Calculated properties

The (100) surface of monoclinic GaAlO3 (C2/m) (11.7 Å film) was studied in PBE, where its valence band maximum below the vacuum level equals 6.9 eV.

Within PBEsol, the CuPt-type InAlP₂ (11-20) surface (t_film = 4.0 Å) is found to have a valence band maximum below the vacuum level of 5.7 eV.

The (110) surface of thortveitite-type In2Ge2O7 (C2/m) (16.0 Å film) was studied in PBE, where its valence band maximum below the vacuum level equals 7.4 eV.

A sheet of WSe2 was studied in PBE, where its valence band maximum below the vacuum level equals 5.1 eV.